Compound; Symmetry; Case; Functional; Remark; Specific surface energy [J/m2]
In5AlAs6; P31m; (10-10) surface, 6.4 Å film; PET-OMat-S (machine-learned potential); -; 0.44
MgCdSTe; R3m; (11-20) slab, 8.6 Å film; DFT-r2SCAN; -; 0.31
Hg2Zn2S3Se; Cm; (010) slab, 8.0 Å film; DFT-HSE06; -; 0.23
V3GaC; Cmcm; (110) slab, 8.5 Å film; HSE12; doubtful: it includes the strain energy of another functional's geometry; 3.01
VMoRu; P4/nmm; (001) slab, 9.2 Å film; DFT-HSE06; doubtful: it includes the strain energy of another functional's geometry; 2.04
Sc2Si3; Fdd2; (100) slab, 9.0 Å film; DFT-PBEsol; -; 1.34
Mo2AsS2; P21/m; (010) slab, 9.5 Å film; r²SCAN+rVV10; -; 1.48
TiIr; Cmcm; (010) slab, 12.2 Å film; DFT (LDA); doubtful: it includes the strain energy of another functional's geometry; 2.91
Mg2Pd; I4/mcm; (101) slab, 6.3 Å film; MS-PBEl; doubtful: it includes the strain energy of another functional's geometry; 1.09
MgPdGa; Pnma; (010) slab, 8.3 Å film; DFT-PBEsol; -; 1.24
Y2Sb; I4/mmm; (100) slab, 6.6 Å film; DFT-HSE06; doubtful: it includes the strain energy of another functional's geometry; 0.91
Cs4PtO4; C2/m; (010) slab, 9.9 Å film; DFT-PBEsol; -; 0.45